wurtzite ZnO (P63mc), Mo on Zn's site, charge +2, spin 1, about C3v symmetry / PBEsol on HSE06 geometries / total spin population on the Mo atoms: 1.50 electrons / total spin population on the O atoms: 0.39 electrons / total spin population on the Zn atoms: 0.11 electrons